Calculated properties

Crystal	Case	Functional	Remark	Result
Ru_2 on fully CH3-terminated Si(111) (one CH3 on each top Si atom)	putative global minimum, unreacted with the surface	HSE06+D3(BJ)//r2SCAN+rVV10	the same calculation in r2SCAN+rVV10 missed its lab check; may include a change of the surface itself; an atom lies within the surface; includes the cost of raising sunken adatoms to the surface; a much lower form may have been missed; rests on an intact structure that is metastable against reacting with the surface	binding energy per atom against isolated adatoms (positive if bound) -3.17 eV; energy to detach one atom as an isolated adatom -6.34 eV
a 2-atom Ru cluster on TiN(111), with a full layer of O in the places of the next N	lowest form found, unreacted with the surface	GGA-PBEsol	the same calculation in r2SCAN+rVV10 missed its lab check; rests on an intact structure that is metastable against reacting with the surface; its magnetic state differs between methods; an idealized termination	binding energy per atom against isolated adatoms (positive if bound) -0.13 eV; energy to detach one atom as an isolated adatom -0.27 eV; energy per atom relative to the bulk metal 4.19 eV; binding energy per atom against free atoms (positive if bound) 3.58 eV
2-atom gold nucleus on the clean α-Al2O3(0001) surface	putative global minimum, unreacted with the surface	r2SCAN+rVV10	this method missed its lab check; the flat form isn't level	binding energy per atom against isolated adatoms (positive if bound) 1.07 eV; energy to detach one atom as an isolated adatom 2.14 eV; energy per atom relative to the bulk metal 1.52 eV; binding energy per atom against free atoms (positive if bound) 2.30 eV
Au_2 adsorbed on F-covered α-cristobalite SiO2(101) (4.9 F/nm²)	putative global minimum, unreacted with the surface	HSE06+D3(BJ)//r2SCAN+rVV10	the same calculation in r2SCAN+rVV10 missed its lab check	binding energy per atom against isolated adatoms (positive if bound) 1.10 eV; energy to detach one atom as an isolated adatom 2.20 eV; binding energy per atom against free atoms (positive if bound) 1.35 eV